First-principles data

antimonyl iodide in P4/nmm by LDA -> mean atomic volume 22.0 A^3/atom
lanthanum monobismuthide in P4/mmm, under 4.5 GPa pressure by TM -> calculated Eg 0.00 eV; vs expt.: LaBi (NaCl type, Fm-3m) at ambient pressure: band gap 0 eV (a metal, no gap)
Sn₂NiF₆ in P3̄, in the ferromagnetic phase by r2SCAN -> electron band mass 2.12 m_e
NbFe₂Ni₈ in C2/m by PBEsol -> mass density 9.174 g/cm3, nearest-neighbor distance averaged over all atoms 2.456 Å, lattice parameter a 12.79 Å, b-axis lattice constant 3.533 Å, length of lattice vector c 5.608 Å, lattice parameter β (conventional cell) 105.5 deg
CN₆O in Pnma, under 1 GPa pressure by HSE06+D3(BJ) -> onset of the high-absorption region (α ≥ 10/μm) 4.882 eV, reflectance (589 nm) 10.03 %, n(589 nm) 1.927, imaginary refractive index (589 nm) 0.000, n(193 nm) 1.016, imaginary refractive index (193 nm) 0.504
Mn₅Pt in Pmmm by r2SCAN -> density of states N(E) averaged over approximately EF ± 0.2 eV 0.908 states/eV per atom
TaC₂ in P6/mmm by MS1 -> formation energy per atom 1.53 eV/atom
ZrTeSe₂ in Pm by r2SCAN -> density of states N(E) averaged over approximately EF ± 0.2 eV 0.114 states/eV per atom
Mg2ScMoO6 in C2/m by r2SCAN -> formation energy per atom -2.81 eV/atom
ScLaSe₃ in P2₁/m by SevenNet-l3i5 (machine-learned potential) (remark: without LO-TO splitting) -> highest optical phonon frequency at Γ 293 cm^-1
silver(I) dicyanamide in Pnma, +3% (001) biaxial strain, out-of-plane dimension fixed by SevenNet-l3i5 (machine-learned potential) (remark: doubtful: it relaxed to a cell whose proportions differ from the given one's by over 8%) -> E(ε) − E(0) 1.930 meV per atom, average in-plane stress (tensile positive) 0.575 GPa
Ba₂LaRhO₆ in C2/m by PBEsol -> mean atomic volume 15.2 A^3/atom